DFT results

isolated Ir adatom on Co(10-10) by RPBE (remark: the same calculation in r2SCAN+rVV10 missed its lab check on barriers) -> adatom migration barrier for hopping in the most favourable direction 0.084 eV, surface migration energy by the hopping mechanism, second easiest direction 1.145 eV, Ea (exchange mechanism, adatom with surface atom) 0.871 eV
a single Mo adatom on Cu(111) with Bi in a quarter of its top layer by r²SCAN+rVV10 in VASP (remark: not checked against measurements; the adatom is metastable, as it's lower once it enters or rearranges the surface; functionals disagree on its spin; the added element's arrangement is assumed) -> adatom migration barrier for hopping in the most favourable direction 0.439 eV
one Mo adatom on unpassivated Si(100) with buckled Si–Si dimers in a p(2×2) arrangement by rev-vdW-DF2 (remark: the same calculation in r2SCAN+rVV10 missed its lab check on barriers; it lies within the top layers, so is no ordinary adatom; probably depends on the cell's size; assumes that the spin changes freely along the path) -> adatom migration barrier for hopping in the most favourable direction 1.947 eV
Si/graphene (single adatom) by r²SCAN+rVV10 (remark: this method missed its lab check on barriers) -> adatom migration barrier for hopping in the most favourable direction 0.029 eV
lone Rh adatom on Rh(111) precovered with 0.25 ML of I by RPBE (remark: not checked against measurements; the added element's arrangement is assumed) -> adatom migration barrier for hopping in the most favourable direction 0.365 eV
isolated Ru adatom on Ru(0001) with 0.25 ML of Ni substituted into the surface layer by RPBE (remark: not checked against measurements; the added element's arrangement is assumed) -> adatom migration barrier for hopping in the most favourable direction 0.903 eV
isolated Mo adatom on Mo(110) with 0.25 ML of Pt substituted into the surface layer by r²SCAN+rVV10 (remark: not checked against measurements; the added element's arrangement is assumed) -> adatom migration barrier for hopping in the most favourable direction 0.975 eV, Ea (exchange mechanism, adatom with surface atom) 1.144 eV
individual molybdenum atom adsorbed on the (111) surface of iridium under an equibiaxial compressive strain of 1.5% by RPBE (remark: not checked against measurements) -> adatom migration barrier for hopping in the most favourable direction 0.515 eV
a single Ir adatom on Ta(110) under 1.5% of biaxial compression by DFT-PBEsol (remark: not checked against measurements) -> adatom migration barrier for hopping in the most favourable direction 0.745 eV
single Mn adatom on θ-TaN(0001), with a full layer of NH in the places of the next N by RPBE (remark: the same calculation in r2SCAN+rVV10 missed its lab check on barriers; an idealized termination) -> adatom migration barrier for hopping in the most favourable direction 0.698 eV
isolated Al adatom on Al(100) by DFT-PBEsol (remark: the same calculation in r2SCAN+rVV10 missed its lab check on barriers) -> adatom migration barrier for hopping in the most favourable direction 0.610 eV, Ea (exchange mechanism, adatom with surface atom) 0.171 eV
isolated W adatom on W(110) with 0.25 ML of Mg substituted into the surface layer by RPBE (remark: not checked against measurements; the added element's arrangement is assumed) -> adatom migration barrier for hopping in the most favourable direction 2.639 eV, Ea (exchange mechanism, adatom with surface atom) 2.388 eV
Mo monomer on monolayer MoSe2 by rev-vdW-DF2 (remark: the same calculation in r2SCAN+rVV10 missed its lab check on barriers; assumes that the spin changes freely along the path; functionals disagree on its spin) -> adatom migration barrier for hopping in the most favourable direction 0.296 eV
single Cu adatom on uncoated TiN(100) by r²SCAN+rVV10 (remark: this method missed its lab check on barriers; the program warned about an electronic state) -> adatom migration barrier for hopping in the most favourable direction 0.046 eV
one C atom adsorbed on bare β-Mo2N-type tetragonal W2N(001) by r²SCAN+rVV10 (remark: this method missed its lab check on barriers; the adatom is metastable, as it's lower once it enters or rearranges the surface; the slab's magnetism may be an artefact; the surface is metastable, as it has a lower form) -> adatom migration barrier for hopping in the most favourable direction 1.227 eV
Ni monomer on monolayer WSe2 by DFT-PBEsol (remark: the same calculation in r2SCAN+rVV10 missed its lab check on barriers) -> adatom migration barrier for hopping in the most favourable direction 1.040 eV
Nb monomer on monolayer MoS2 by DFT-PBEsol (remark: the same calculation in r2SCAN+rVV10 missed its lab check on barriers) -> adatom migration barrier for hopping in the most favourable direction 0.859 eV